amorphous SiO2 surface with OSiMe3 and OH coverages of 2.1 and 2.1 nm⁻², respectively, etch step (*O)3Si(OSi(CH3)3) + HF(g) + NH3(g) → (*O)2SiF(OSi(CH3)3) + *OH + NH3(g) (HF breaking the Si-O back bond, with NH3 as the proton's relay), reaction site: Si, initial bonds to O: 1.59, 1.61, 1.65 and 1.65 Å, bond broken: 1.61 Å, cell area: 1.45 nm² by HSE06-D3(BJ)//r2SCAN+rVV10 with a ωB97M-V cluster correction (remark: not checked against measurements; one patch of a glass that a learned potential made; one site of one small amorphous model) -> total adsorption energy of the two co-adsorbed reactants (negative for exothermic adsorption) -1.31 eV, reaction energy ΔEr (free reactants → free products) -0.10 eV, reaction energy from separated reactants to adsorbed products -0.70 eV